DFT results

formula & system & method & remark & energy difference from the polar Pca2_1 phase, E − E(Pca2_1) [meV per formula unit] \\
\hline
Yb:ZrO$_2$ in the antipolar Pbca phase, 18.8 cation% Yb, with compensating V_O on 4.69% of O sites & cell and ions relaxed to zero stress, single Zr$_{26}$Yb$_6$O$_{61}$ SQS cell & r2SCAN & not checked against measurements; the polar phase is strongly distorted; a more distorted form of the stress-free antipolar phase is lower & 2.2 \\
dual cation-doped m-ZrO$_2$ (P21/c) with La on 12.5% and Si on 6.25% of cation sites and charge-compensating vacancies on 3.12% of O sites & cell and ions relaxed to zero stress, single Zr$_{26}$La$_4$Si$_2$O$_{62}$ SQS cell & HSE06 on r2SCAN+rVV10 geometries & not checked against measurements; the polar phase is strongly distorted & -3.4 \\
antipolar orthorhombic (Pbca) HfO2 with In on 6.25% of the cation sites and Ta on 6.25% of the cation sites & stress-free, one quasi-random Hf28In2Ta2O64 cell & PBEsol & not checked against measurements & -14.6 \\
silicon-doped ZrO$_2$, antipolar orthorhombic phase (Pbca), dopant concentration 6.25% of cation sites & cell and ions relaxed to zero stress, single Zr$_{30}$Si$_2$O$_{64}$ SQS cell & HSE06 on r2SCAN+rVV10 geometries & not checked against measurements & 37.1 \\
monoclinic (P21/c) Hf0.5Zr0.5O2 with La on 3.12% of the cation sites, Ga on 3.12% of the cation sites and compensating vacancies on 1.56% of the O sites & stress-free, one quasi-random Hf15Zr15LaGaO63 cell & PBEsol & not checked against measurements & -36.1 \\
monoclinic (P21/c) Hf0.5Zr0.5O2 with Er on 6.25% of the cation sites and compensating vacancies on 1.56% of the O sites & stress-free, one quasi-random Hf15Zr15Er2O63 cell & LDA & not checked against measurements & -33.7 \\
t-ZrO$_2$ (space group P42/nmc) co-doped with 12.5% Al and 6.25% Ge on cation sites plus 3.12% compensating V_O per O site & cell and ions relaxed to zero stress, single Zr$_{26}$Al$_4$Ge$_2$O$_{62}$ SQS cell & LDA & the same calculation in r2SCAN+rVV10 missed its lab check; the polar phase is strongly distorted; the tetragonal cell is distorted, and is tetragonal only on average & -119.4 \\
monoclinic (P21/c) HfO2 with Mg on 3.12% of the cation sites and compensating vacancies on 1.56% of the O sites & stress-free, one quasi-random Hf31MgO63 cell & HSE06 on r2SCAN+rVV10 geometries & not checked against measurements & -70.3 \\
P42/nmc-phase ZrO$_2$ with 6.25% Si on the cation sublattice, dopants filling neighbouring cation planes one by one, the planes normal to the b axis of the polar phase & fully relaxed Zr$_{30}$Si$_2$O$_{64}$ supercell & r2SCAN & the same calculation in r2SCAN+rVV10 missed its lab check & -81.0 \\
t-ZrO$_2$ (space group P42/nmc) co-doped with 3.12% Y and 3.12% Ga on cation sites plus 1.56% compensating V_O per O site & cell and ions relaxed to zero stress, single Zr$_{30}$YGaO$_{63}$ SQS cell & r2SCAN+rVV10 & this method missed its lab check & -7.0 \\
tetragonal P42/nmc Hf$_{0.5}$Zr$_{0.5}$O$_2$ co-doped with Gd on 3.12% of cation sites and F on 1.56% of anion sites & cell and ions relaxed to zero stress, single Zr$_{16}$Hf$_{15}$GdO$_{63}$F SQS cell & HSE06 on r2SCAN+rVV10 geometries & the same calculation in r2SCAN+rVV10 missed its lab check & 52.7 \\
tetragonal (P42/nmc) ZrO2 with La on 12.5% of the cation sites and compensating vacancies on 3.12% of the O sites, with the dopants filling adjacent cation planes in turn, normal to the polar phase's a axis & stress-free, Zr28La4O62 cell & PBEsol & the same calculation in r2SCAN+rVV10 missed its lab check; a more distorted form of the stress-free polar phase is lower; the tetragonal cell is distorted, and is tetragonal only on average & -47.2 \\